Computed values

Al2O3 in Pbcn
functional: r²SCAN
computed bandgap: 6.36 eV
expt.: Al2O3 (α, R-3c): band gap = 8.7 eV (single crystal)

Si₂CGe in I-42d, tetragonal
functional: LDA
remark: doubtful: it includes the strain energy of another functional's geometry
formation energy from the elements: 0.10 eV atom⁻¹

Zr₂SiGe in Pmn2₁, orthorhombic, (1 0 0) surface, 3.8 Å film
functional: PET-MAD-S 1.6 (machine-learned potential)
surface energy: 1.75 J/m2

titanium orthosilicate in Pmc2₁, orthorhombic, (0 1 0) surface, 15.3 Å film
functional: HSE06
computed bandgap: 4.72 eV